## CdGaFe6 (P4/mmm, No. 123), using the Fe6GaIn cell parameters
PBEsol results
net magnetic moment μ: 1.79 μ_B/atom

## Ni3Co2Si10 (Immm, No. 71)
MACE-MPA-0 (machine-learned potential) results
cell volume per atom: 13.2 Å³ per atom

## Ag3AsO3 (R3c, No. 161), (0001)-plane biaxial strain: +1.5%, cell clamped out of plane
TASK results
calculated E_g: 2.50 eV

## C4HN5 (P2_1/c, No. 14)
r²SCAN+D3(BJ) results
calculated E_g: 4.23 eV